Calculated properties

We ran r2SCAN on NdCu2Ge2 [I4/mmm] and found that its CIELAB lightness L* is 75, its CIELAB a* (+ red, − green) is 4, its CIELAB yellow-blue coordinate b* is -1 and its C*_ab is 4.
We ran r2SCAN on Al3CuCa3 [C2/m, no. 12] and found that its reflectivity at 450 nm is 56 %, its reflectivity at 550 nm is 63 %, its reflectivity at 633 nm is 64 % and its reflectivity at 650 nm is 65 %.
When RaPuO4(OH)·H2O [P-1, no. 2] is calculated with r2SCAN shifted to the HSE06 gap, the static refractive index n(0) is 1.89, the high-frequency dielectric constant is 3.59, the n(589 nm) is 1.95, the long-wavelength Δn is 0.242, the birefringence at 589 nm is 0.264 and the V-number is 22.
When Ga2VZr2 [P4/mbm, no. 127] is calculated with r2SCAN, the ω_p is 1.55 eV, the Fermi-surface rms average of v_F is 2.49 ×10⁵ m/s, the resistivity–mean free path product (ρλ) is 55.8 ×10⁻¹⁶ Ω m², the ω_p,min is 1.40 eV, the highest plasma frequency ω_p in any direction is 1.62 eV and the figure of merit ρλ along the optimal transport axis is 48.5 ×10⁻¹⁶ Ω m².
When Ti2MnCoIr2Ga2 [P-4m2] is calculated with r2SCAN, the volume per atom is 14.0 Å³/atom.
When ordered Hf0.25Ti0.75Sb0.5As0.5 [P3m1, no. 156] is calculated with r2SCAN, the volume per atom is 19.8 Å³/atom.
We ran r2SCAN+rVV10 shifted to the HSE06 gap on NpLiRb2S4 [P2/m, no. 10] and found that its RI at 589 nm (47° from the c axis) is 2.34, its 589 nm refractive index along an indicatrix axis inclined at 31° to a is 3.08 and its n_b(589 nm) is 4.89.
When Mo3TaZr2 [R-3m, no. 166] is calculated with r2SCAN, the unscreened intraband plasma energy is 4.57 eV, the lowest of the three principal unscreened plasma energies is 4.05 eV, the lowest bulk plasmon energy is 10.15 eV, the total solar absorptance of an opaque surface is 36 %, the visible light transmission (VLT) through a 10 nm film is 11 % and the width of the photon-energy range with hyperbolic dispersion is 0.00 eV.
We ran r2SCAN on Ga3ZnPt4Sr2 [P-4m2, no. 115] and found that its reflectivity at 450 nm is 50 %, its reflectivity at 550 nm is 58 %, its reflectivity at 633 nm is 63 % and its reflectivity at 650 nm is 63 %.
When AlPt3B [R-3c, no. 167] is calculated with r2SCAN, the average Bader charge of Pt is -0.82 e, the average Bader charge of Al is 2.17 e and the average Bader charge of B is 0.29 e.
When AlMg7 [Fm-3m, no. 225] is calculated with r2SCAN, the average Bader charge of Mg is 0.41 e and the average Bader charge of Al is -2.84 e.
We ran r2SCAN+rVV10 shifted to the HSE06 gap on Cs3K2CuSb2 [R-3m] and found that its ordinary index n_o at 589 nm (E ⊥ c) is 2.89 and its index of refraction along c at a wavelength of 589 nm is 3.46.